Simulation summary

[HSE06 hybrid DFT] Be2Hg3SSe4 (R3m): calculated minimum vertical band gap = 0.732 eV
[DD-r²SCANH] InVO4 (Cmcm): calculated minimum vertical band gap = 6.063 eV
[HSE06 hybrid DFT] RbRhS2 (R-3m): calculated minimum vertical band gap = 2.421 eV
[HLE17] NaIn4I5 (R-3m), +1.2% biaxial strain in the (0001) plane: calculated minimum vertical band gap = 2.656 eV
[DD-r²SCANH] YbBiO4 (I4_1/amd) (remark: 4f levels left out): calculated minimum vertical band gap = 2.853 eV
[revM06] kesterite-type copper zinc tin sulfide, -3.6% axial strain in the [110] direction: calculated minimum vertical band gap = 3.128 eV
[DD-r²SCANH] AsOF (P2_1/c): calculated minimum vertical band gap = 6.598 eV
[B1WC] Ag2MgGeS4 (I-42m), in the K2MgGeS4 lattice: calculated minimum vertical band gap = 1.852 eV
[HSE06 hybrid DFT] Mg2PN3 (Cmc2_1), -2.4% equibiaxial strain in (100): calculated minimum vertical band gap = 5.857 eV, harmonic average of the effective mass of holes over crystal directions = 1.075 m_0, energy relative to the unstrained structure = 11.95 meV per atom, mean biaxial stress (tension positive) = -7.309 GPa
[HSE06+D3(BJ)] Sn2S3Se (C2/m), +1% equibiaxial strain in (001): calculated minimum vertical band gap = 1.647 eV
[PBEsol0] In4Al2P5As (P3m1): calculated minimum vertical band gap = 2.156 eV
[GW (G0W0 from r²SCAN)] ruthenium(VIII) oxide (RuO4) (C2/c): calculated minimum vertical band gap = 4.932 eV